{"compound": "Ti–N bond-breaking step in wet etching of surface-oxidized titanium nitride by aqueous HF with H3O⁺ (TiF3-NHTi(OH)3 cluster)", "system": "via initial addition of the incoming ligand to the metal, 1 M etchant as a preformed complex, 3 added explicit waters", "method": "ωB97M-V/SMD//B3LYP-D4", "remark": "this method missed its lab check; includes the metal's uptake of water; the metal may hold too few waters; forms with a further bridge, which can be much lower, were left out", "electronic energy of the product complex relative to the separated reactants [kJ/mol]": -300.3}
{"compound": "Ca+Ta co-substituted Hf0.5Zr0.5O2 with the tetragonal P42/nmc structure (cation-site fractions: 3.12% Ca, 6.25% Ta)", "system": "stress-free, Zr15Hf14Ta2CaO64 SQS supercell, one configuration", "method": "r²SCAN", "remark": "not checked against measurements; the tetragonal cell is distorted, and is tetragonal only on average", "mean optical permittivity": 4.92}
{"compound": "H-covered Si(110) surface, apart from the reacting sites", "system": "reaction F* + H* → HF(g) (recombinative desorption) at two top atoms that face each other across a trough (Ge-F and Ge-H), 1.25 nm² surface cell", "method": "r2SCAN+rVV10", "F-H distance at the transition state (a bond that the reaction forms) [Å]": 0.95, "Ge-H distance at the transition state (a bond that the reaction breaks) [Å]": 2.35, "Ge-F distance at the transition state (a bond that the reaction breaks) [Å]": 2.94, "lower bound on the transition state's imaginary frequency [cm-1]": 98}
{"compound": "interstitial H near the interface of h-BN on monolayer WSe2", "system": "0.5 Å into the monolayer WSe2 from interface 2, bonded to 1 N at charge +1, bonded to 1 B at charge -1", "method": "HSE06+D3(BJ)", "remark": "one site in one model; includes a wider rearrangement of the stack; not converged with the cell's size; this method missed its lab check", "effective correlation energy U (charge 0) [eV]": -0.61}
{"compound": "amorphous mixed oxide of indium, gallium and zinc in the atomic proportions 1:1:2", "system": "Zn atom (neighbours O at 1.90, 1.92 and 2.05 Å; nearest metal Zn at 2.88 Å; 2.09 Å from the defect) at an O vacancy with one H 4.0 Å away (charge 0; as H on metal; the missing O was bonded to 2 In and 2 Zn; the metals nearest to the vacant site are Ga at 1.8 Å, In at 2.0 Å, Zn at 2.1 Å, Zn at 2.8 Å and Zn at 3.3 Å)", "method": "LAK on r2SCAN geometries", "remark": "a learned potential made the glass; this form is never the stable one in HSE06", "net s spin on the atom (in its PAW sphere) [electrons]": 0.005, "net p spin on the atom (in its PAW sphere) [electrons]": 0.021, "net d spin on the atom (in its PAW sphere) [electrons]": 0.019}
{"compound": "Ge", "space_group": "Fd-3m", "system": "Ag on Ge's site at the Lomer edge dislocation, Burgers vector 1/2⟨110⟩, line along ⟨110⟩, glide plane (001), core structure: 5/7 ring, one defect per 16.1 Å of line", "method": "dielectric-dependent r2SCAN hybrid on r2SCAN geometries", "remark": "the same calculation in r2SCAN missed its lab check in Si; may be much too strong, as the cell's other dislocations add to the shear; an electronic state is unsure; the crystal between the cell's cores is strongly sheared", "binding energy to the dislocation (positive if they attract, Fermi level 12% of the way up the gap, charge -1 at the core and +1 in the bulk) [eV]": 1.00}
{"compound": "reaction Mo(N(CH3)2)* → Mo* + N(CH3)2* on Mo/Si-terminated tetragonal MoSi2(110)", "method": "optB88-vdW//rev-vdW-DF2", "remark": "this method puts whole depositions too far uphill", "reaction energy (each species adsorbed separately) [eV]": 0.60}
{"compound": "tetragonal (P42/nmc) ZrO2", "system": "clamped to the polar phase's (011) plane at -2% biaxial strain, in its own lowest orientation", "method": "HSE06 on r2SCAN+rVV10 geometries", "remark": "not checked against measurements", "highest filled level relative to the polar Pca21 film's (aligned at the anions) [eV]": -0.17, "lowest empty level relative to the polar Pca21 film's (aligned at the anions) [eV]": -0.10}